DFT results

| formula | symmetry | method | formation energy [eV per atom] |
|---|---|---|---|
| RbAuPaTe<sub>3</sub> | Cmcm | r²SCAN+rVV10 | -0.97 |
| Ba<sub>2</sub>Sr<sub>5</sub>Bi<sub>3</sub>O<sub>2</sub> | I4/mmm | r²SCAN+rVV10 | -1.77 |
| Ba2CuPuO6 | I4/m | r²SCAN | -2.58 |
| FrKH<sub>2</sub> | R-3m | r²SCAN+rVV10 | -0.24 |
| Ca<sub>2</sub>BiSb | R3m | r²SCAN+rVV10 | -0.94 |
| MgCrB<sub>4</sub> | P6/mmm | r²SCAN | -0.27 |
| Sc<sub>5</sub>Mg | Cm | r²SCAN | 0.01 |
| La<sub>2</sub>AgZn<sub>16</sub> | R3m | r²SCAN | -0.29 |
| AgAu2AlTe4 | I-42m | r²SCAN+rVV10 | -0.12 |
| ScHf<sub>5</sub>Ir<sub>6</sub> | Immm | r²SCAN | -0.99 |
| CoCrO<sub>4</sub> | I4<sub>1</sub>md | r²SCAN+U | -1.48 |
| FeCo<sub>7</sub> | P4/mmm | r²SCAN | -0.01 |
| Sr<sub>2</sub>YRh<sub>4</sub>Sn<sub>3</sub> | P-4m2 | r²SCAN | -0.73 |
| Co<sub>4</sub>ZnGa<sub>3</sub> | R-3m | r²SCAN | -0.13 |
| Lu<sub>3</sub>Y<sub>13</sub>O<sub>24</sub> | P1 | r²SCAN | -3.87 |
| Mg<sub>3</sub>Rh<sub>2</sub>Zn<sub>4</sub> | C2/m | r²SCAN | -0.35 |
| FeSn<sub>4</sub> | I4/mmm | r²SCAN | 0.15 |
| CaSbTe2F | P4/nmm | r²SCAN+rVV10 | -1.66 |
| Rb3Tl2PaSe6 | C2/m | r²SCAN+rVV10 | -1.14 |
| Li<sub>2</sub>Ti<sub>2</sub>CoIrGe<sub>2</sub> | P-4m2 | r²SCAN | -0.65 |
| HfIn<sub>2</sub> | Cmmm | r²SCAN | -0.22 |
| C<sub>12</sub>H<sub>23</sub>PSe | P-1 | r²SCAN+rVV10 | -0.16 |
| YMgCo | C2/m | r²SCAN | -0.05 |
| CrRh<sub>5</sub>Ir<sub>2</sub> | I4/mmm | r²SCAN | -0.08 |
| SrHfZrIr2 | I-4m2 | r²SCAN | -0.77 |
| BaY<sub>3</sub>F<sub>11</sub> | Pmma | r²SCAN | -4.30 |
| Sr18Ni13O42 | P1 | r²SCAN+U | -2.05 |
| Rb2NaCeF8 | I-4m2 | r²SCAN | -3.13 |
| Sn<sub>2</sub>Te<sub>2</sub>Se | R-3m | r²SCAN+rVV10 | -0.30 |
| ZrTi<sub>2</sub>Te | Cmcm | r²SCAN | -0.52 |
| AuZn<sub>2</sub> | Cmcm | r²SCAN | -0.19 |
| Sr<sub>6</sub>SnSi<sub>2</sub> | Immm | r²SCAN | -0.49 |